Simulation summary

[DFT (PBEsol)] ScY3O6 [R3], on the lattice of ScIn3O6: nearest-neighbor distance averaged over all atoms = 2.096 angstrom, average Y-site bond length (6 nearest neighbors) = 2.219 angstrom
[DFT (PBEsol)] hafnium zirconium oxide Hf₃ZrO₈ [Pmm2], +3% biaxial strain in (010), no Poisson relaxation: nearest-neighbor distance averaged over all atoms = 2.063 angstrom, shortest Zr–X distance (X in the first shell) = 2.057 angstrom, longest Zr–neighbour distance in the first coordination sphere = 2.091 angstrom
[DFT (PBEsol)] NiO, sheet: nearest-neighbor distance averaged over all atoms = 1.887 angstrom, thickness between the outermost atoms = 0.039 angstrom, unit-cell parameter a = 3.774 angstrom, average Ni-site bond length (4 nearest neighbors) = 1.887 angstrom
[DFT (PBEsol)] zinc-blende AlP [F-43m], +2% biaxial strain in the (001) plane, other dimensions held: nearest-neighbor distance averaged over all atoms = 2.400 angstrom, shortest P–X distance (X in the first shell) = 2.400 angstrom, longest P–neighbour distance in the first coordination sphere = 2.400 angstrom
[rev-vdW-DF2] FeSbTe4 [P2/m], +3.6% shear strain between [010] and [001]: nearest-neighbor distance averaged over all atoms = 2.645 angstrom, shortest Te–X distance (X in the first shell) = 2.570 angstrom, longest Te–neighbour distance in the first coordination sphere = 2.604 angstrom
[r2SCAN meta-GGA] HgZnSeTe [R3m], -3% biaxial strain in (101̄0), no Poisson relaxation: nearest-neighbor distance averaged over all atoms = 2.505 angstrom, shortest Se–X distance (X in the first shell) = 2.398 angstrom, longest Se–neighbour distance in the first coordination sphere = 2.643 angstrom
[r2SCAN meta-GGA] GeSi5 [Pmma], -2.4% uniaxial strain along [010], other dimensions held: nearest-neighbor distance averaged over all atoms = 2.340 angstrom, shortest Si–X distance (X in the first shell) = 2.332 angstrom, longest Si–neighbour distance in the first coordination sphere = 2.387 angstrom
[DFT (PBEsol)] MnCoNi2 [Pmmm], +1% uniaxial strain along [100], other dimensions held: nearest-neighbor distance averaged over all atoms = 2.443 angstrom, shortest Co–X distance (X in the first shell) = 2.465 angstrom, longest Co–neighbour distance in the first coordination sphere = 2.486 angstrom
[DFT (PBE)] GaAl₂AsSb₂ [P3m1], +2% biaxial strain in (112̄0), no Poisson relaxation: nearest-neighbor distance averaged over all atoms = 2.616 angstrom, shortest Ga–X distance (X in the first shell) = 2.678 angstrom, longest Ga–neighbour distance in the first coordination sphere = 2.725 angstrom
[r2SCAN+rVV10] Ge4SSeTe2 [Pm], -2.4% biaxial strain in the (001) plane, other dimensions held: nearest-neighbor distance averaged over all atoms = 2.580 angstrom, shortest Te–X distance (X in the first shell) = 2.701 angstrom, longest Te–neighbour distance in the first coordination sphere = 2.757 angstrom
[DFT (PBEsol)] Mg3Zn5O8 [P3m1], +4.5% shear strain between [11-20] and [0001]: nearest-neighbor distance averaged over all atoms = 1.969 angstrom, shortest O–X distance (X in the first shell) = 1.959 angstrom, longest O–neighbour distance in the first coordination sphere = 1.990 angstrom
[DFT (PBEsol)] Zr₃Si₃N₈ [P6̄]: nearest-neighbor distance averaged over all atoms = 1.834 angstrom, unit-cell parameter a = 8.323 angstrom, c = 3.148 angstrom, average Zr-site bond length (4 nearest neighbors) = 2.030 angstrom
[DFT (PBE)] tin silicide SnSi₇ [P4̄3m], +1% biaxial strain in (001), no Poisson relaxation: nearest-neighbor distance averaged over all atoms = 2.431 angstrom, shortest Sn–X distance (X in the first shell) = 2.562 angstrom, longest Sn–neighbour distance in the first coordination sphere = 2.562 angstrom
[DFT (PBE)] In2SeS, sheet: nearest-neighbor distance averaged over all atoms = 2.619 angstrom, thickness between the outermost atoms = 5.279 angstrom, unit-cell parameter a = 4.008 angstrom, average In-site bond length (4 nearest neighbors) = 2.672 angstrom
[PBE+D3(BJ)] indium gallium sulfide In₃GaS₄ [P3m1], in the In₃GaSe₄ lattice: nearest-neighbor distance averaged over all atoms = 2.538 angstrom, average S-site bond length (3 nearest neighbors) = 2.538 angstrom
[DFT (PBEsol)] NbSeTe, two-dimensional structure: nearest-neighbor distance averaged over all atoms = 2.650 angstrom, thickness between the outermost atoms = 3.492 angstrom, unit-cell parameter a = 3.529 angstrom, average Nb-site bond length (6 nearest neighbors) = 2.686 angstrom
[DFT (PBE)] GeBi2SeTe3, sheet: nearest-neighbor distance averaged over all atoms = 3.004 angstrom, thickness between the outermost atoms = 11.06 angstrom, unit-cell parameter a = 4.279 angstrom, average Bi-site bond length (6 nearest neighbors) = 3.087 angstrom
[DFT (PBEsol)] magnesium cobalt arsenide Mg₅Co₉As₇ [P6̄], in the Mg₅Co₉P₇ lattice: nearest-neighbor distance averaged over all atoms = 2.301 angstrom, average As-site bond length (9 nearest neighbors) = 2.421 angstrom
[DFT (PBEsol)] GeAsO₃ [Fm3̄m], in the PbAsO₃ lattice: nearest-neighbor distance averaged over all atoms = 2.082 angstrom, average Ge-site bond length (12 nearest neighbors) = 2.799 angstrom
[r2SCAN meta-GGA] MoSSe, two-dimensional structure, isotropic in-plane strain of -1.5%: nearest-neighbor distance averaged over all atoms = 2.435 angstrom, thickness between the outermost atoms = 3.384 angstrom, shortest Se–X distance (X in the first shell) = 2.517 angstrom, longest Se–neighbour distance in the first coordination sphere = 2.524 angstrom
[DFT (PBE)] SnSSe, sheet, on the lattice of WSSe: nearest-neighbor distance averaged over all atoms = 2.633 angstrom, thickness between the outermost atoms = 3.837 angstrom, average Sn-site bond length (6 nearest neighbors) = 2.689 angstrom
[DFT-LDA] nickel gallium arsenide NiGaAs [F4̄3m], in the NiSiAs lattice: nearest-neighbor distance averaged over all atoms = 2.422 angstrom, average Ga-site bond length (4 nearest neighbors) = 2.422 angstrom
[DFT (PBE)] CuPt-ordered InAlP₂ [R3m], -4.5% biaxial strain in (0001), no Poisson relaxation: nearest-neighbor distance averaged over all atoms = 2.366 angstrom, shortest P–X distance (X in the first shell) = 2.324 angstrom, longest P–neighbour distance in the first coordination sphere = 2.520 angstrom
[PBE+D3(BJ)] Sn₄S₇Se [P3m1], +2.4% biaxial strain in (0001), no Poisson relaxation: nearest-neighbor distance averaged over all atoms = 2.624 angstrom, shortest Se–X distance (X in the first shell) = 2.711 angstrom, longest Se–neighbour distance in the first coordination sphere = 2.711 angstrom
[DFT (PBEsol)] Ru4NiSi10 [I4/m], on the lattice of Co4NiSi10: nearest-neighbor distance averaged over all atoms = 2.284 angstrom, average Ru-site bond length (8 nearest neighbors) = 2.336 angstrom
[DFT (PBEsol)] In₂Ga₂P₃Sb [Amm2], +3% biaxial strain in (010), no Poisson relaxation: nearest-neighbor distance averaged over all atoms = 2.509 angstrom, shortest P–X distance (X in the first shell) = 2.432 angstrom, longest P–neighbour distance in the first coordination sphere = 2.650 angstrom
[DFT (PBEsol)] cadmium copper oxide CdCuO₂ [P3m1], ε = +2.4% along [0001], all other strain components zero: nearest-neighbor distance averaged over all atoms = 2.036 angstrom, shortest O–X distance (X in the first shell) = 1.923 angstrom, longest O–neighbour distance in the first coordination sphere = 2.224 angstrom
[r2SCAN meta-GGA] InBSb₂ [P4̄m2], ε = +3% along [001], all other strain components zero: nearest-neighbor distance averaged over all atoms = 2.510 angstrom, shortest B–X distance (X in the first shell) = 2.413 angstrom, longest B–neighbour distance in the first coordination sphere = 2.413 angstrom
[DFT (PBEsol)] Mo2S3Se, sheet: nearest-neighbor distance averaged over all atoms = 2.409 angstrom, thickness between the outermost atoms = 3.271 angstrom, unit-cell parameter a = 3.171 angstrom, b = 5.487 angstrom, average Mo-site bond length (6 nearest neighbors) = 2.423 angstrom
[DFT (PBEsol)] Ga₂AlNP₂ [P3m1], in the In₂AlNP₂ lattice: nearest-neighbor distance averaged over all atoms = 2.255 angstrom, d_avg (Ga site to first-shell neighbours) = 2.286 angstrom
[DFT (PBEsol)] niobium tungsten silicide NbW₂Si₆ [C222], ε = +3% along [100], all other strain components zero: nearest-neighbor distance averaged over all atoms = 2.549 angstrom, shortest Si–X distance (X in the first shell) = 2.529 angstrom, longest Si–neighbour distance in the first coordination sphere = 2.799 angstrom
[DFT (PBE)] tin germanide SnGe [R3̄m], ε = +2.25% along [112̄0], all other strain components zero: nearest-neighbor distance averaged over all atoms = 2.606 angstrom, shortest Ge–X distance (X in the first shell) = 2.510 angstrom, longest Ge–neighbour distance in the first coordination sphere = 2.717 angstrom